compound & symmetry & system & theory & calculated E$_g$ (direct) [eV] & experiment \\
\hline
melilite-type Ca$_2$ZnSi$_2$O$_7$ & - & - & r²SCAN0 & 7.42 & - \\
wurtzite CdSe & P63mc & on the r2SCAN+rVV10 structure & PBE0 & 2.18 & band gap = 1.74 eV (hexagonal) \\